At the an optimally tuned hybrid (PBE-based) level, Cd(SH)I (P63mc, hexagonal) shows a tuned fraction of short-range exact exchange of 43.9 % and a spread of the Wannier function used for tuning of 3.35 Å².
According to r2SCAN meta-GGA, HfZr9In2 (P4/mmm, tetragonal) has a shear modulus of elasticity of 49 GPa and a Young's modulus E of 126 GPa.
At the r2SCAN meta-GGA level, TbRh3Be2 (P6/mmm, hexagonal) (remark: 4f moments left out) shows a magnetization M of 0.0 μB/atom.
According to r2SCANh, barium metaniobate (BaNb2O6) (Pmma, orthorhombic) has a magnetization M of 0.0 μB/atom.
According to an optimally tuned hybrid (PBE-based, with a spin-orbit correction), CuHg2BS4 (I-4, tetragonal) has a theoretical direct–fundamental bandgap difference (optimally tuned hybrid functional) of 0.00 eV.
At the r2SCAN+rVV10 level, CsLiCdTe2 (I-4m2, tetragonal) shows a volume of 33 Å^3/atom.
At the r2SCAN+rVV10 level, Sc3GeC (Pm-3m, cubic) shows a volume of 17 Å^3/atom.
According to G0W0 from r2SCAN, Sr5P8 (C2/m, monoclinic) (start: r²SCAN) has a smallest vertical quasi-particle gap at the G₀W₀ level with an r²SCAN reference of 2.17 eV and a G₀W₀/r²SCAN gap difference Eg(direct) − Eg(fundamental) of 0.07 eV.